DFT results

Compound & Symmetry & Case & Method & Remark & Computed band gap [eV] \\
\hline
rhombohedral MgTiNi$_2$Bi$_2$ & R3m, #160 & +1% equibiaxial strain in (0001) & PBE & doubtful: the gap is so narrow that the bands may be crossed or inverted & 0.11 \\